Computed values

When TiScBa2O6 (Fm-3m) is calculated with r²SCAN, the electronic density of states near the Fermi level (within about 0.2 eV) is 0.676 states/eV per atom, the Hill shear modulus is 86.70 GPa, the E_Hill is 218.5 GPa, the elastic modulus C11 is 274.5 GPa, the elastic modulus C12 is 90.47 GPa and the elastic modulus C44 is 83.32 GPa.